We ran PBE+D3(BJ) on a neutral vacant tungsten site in NbWS2Se2 [No. 187] (24-atom simulation cell, with respect to the elemental phases) and found that its formation energy E_f is 6.07 eV.